Simulation summary

transition-state theory on r2SCAN+rVV10 (no better than guessing on published processes) predicts that the initial uptake of tricarbonyl(cycloheptatriene)molybdenum after the inhibitor acetylacetone (enol) (100 Pa; a layer with a one-molecule gap in each cell wherever it stays) on bare W(110) vs. amorphous Si₃N₄ (4.3 nm⁻² NH₂, 4.3 nm⁻² NH) (gas-phase precursor at a pressure of 10 Pa) (remark: this method missed its lab check on sticking probabilities; first steps on ideal surfaces, not a film's selectivity; one patch of a glass that a learned potential made; the slab has a lower form; this approach missed its lab check on selectivity; uptake on W(110) may be too high) has a log10 of the W(110)/Si₃N₄ uptake rate ratio at 150 °C of 13.5, a log10 of the W(110)/Si₃N₄ uptake rate ratio at 250 °C of 12.0 and a log10 of the W(110)/Si₃N₄ uptake rate ratio at 350 °C of 11.0.